We ran r2SCAN+rVV10 with HSE06 band edges on marcasite-type OsSb<sub>2</sub> (110) on top of cubic AlAs (110) and found that its VBO (OsSb<sub>2</sub> − AlAs) is 0.18 eV and its CBO (OsSb<sub>2</sub> − AlAs) is -0.92 eV.

When sulvanite-type Cu<sub>3</sub>VSe<sub>4</sub> (110) on top of cubic ZnAl<sub>2</sub>O<sub>4</sub> (110) is calculated with r2SCAN+rVV10 with HSE06 band edges, the VBO (Cu<sub>3</sub>VSe<sub>4</sub> − ZnAl<sub>2</sub>O<sub>4</sub>) is 3.11 eV and the CBO (Cu<sub>3</sub>VSe<sub>4</sub> − ZnAl<sub>2</sub>O<sub>4</sub>) is -1.23 eV.